Calculated properties

AlN4Sc2Y [No. 160]
functional: CAM-B3LYP
calculated band gap: 4.4 eV

AlN2RuTa2 [No. 129]
functional: HSE03
calculated band gap: 0.0 eV

CdNaSe2Tl [No. 12], in the NaTlCdTe2 lattice
functional: TPSSh
calculated band gap: 1.6 eV

MgTe [Fm-3m], at 0.5 GPa
functional: GW (G0W0@r²SCAN)
calculated band gap: 1.5 eV
measured: MgTe (zincblende, F-43m) at ambient pressure: band gap 3.4 eV (direct, low temperature)

CdMgP4Sn2 [No. 82]
functional: HSE06
calculated band gap: 1.7 eV

AsIn4N2P [No. 8]
functional: r²SCAN
calculated band gap: 0.0 eV

CoCuPt2 [No. 47]
functional: HISS
calculated band gap: 0.0 eV

L12 Ag3In, +3.38% shear, axes [001] and [110]
functional: HSE06
calculated band gap: 0.0 eV